monoclinic AgCuSnTe$_{3}$ [P2$_{1}$/m], neutral $\mathrm{H_{i}}$ center, 24-atom cell by r2SCAN → density of states within about 0.4 eV of the Fermi level 0.351 states/eV per atom
cubic Cr$_{4}$ScW [F-43m], $\mathrm{Mo_{W}}$ center, 12.5% Mo by r2SCAN → density of states within about 0.4 eV of the Fermi level 0.630 states/eV per atom